Simulation summary

At the PBEsol + Landauer transport level, Mg solute at the (11-24)[1-100] STGB in hcp Ru (substitutional at Ru site, 1.55 solute atoms/nm²) (remark: the same calculation in r2SCAN missed its lab check on pure metals' clean boundaries; may not be converged) shows a specific resistance added to the clean boundary's of -0.058 fΩ m², a specific resistance of 0.683 fΩ m², a mean electron reflection probability of 54.5 % and a Landauer conductance per area of 0.7977 ×10¹⁵ S/m².
At the PBEsol+SOC + Landauer transport level, Ti at the Σ5(001) twist GB in fcc Ir (substitutional at Ir site, 1.35 solute atoms/nm²) (remark: the same calculation in r2SCAN missed its lab check on pure metals' clean boundaries; may not be converged) shows a specific resistance added to the clean boundary's of 0.071 fΩ m², a specific resistance of 0.683 fΩ m², a mean electron reflection probability of 56.8 % and a Landauer conductance per area of 0.8312 ×10¹⁵ S/m².
At the LAK + Landauer transport level, the fcc Rh Σ9 (114)[1-10] symmetrical tilt grain boundary containing F (substitutional at Rh site, 3.26 solute atoms/nm²) (remark: the same calculation in r2SCAN missed its lab check on pure metals' clean boundaries; the solute changed the boundary's structure; may not be converged) shows a specific resistance added to the clean boundary's of 0.098 fΩ m², a specific resistance of 0.498 fΩ m², a mean electron reflection probability of 54.3 % and a Landauer conductance per area of 1.092 ×10¹⁵ S/m².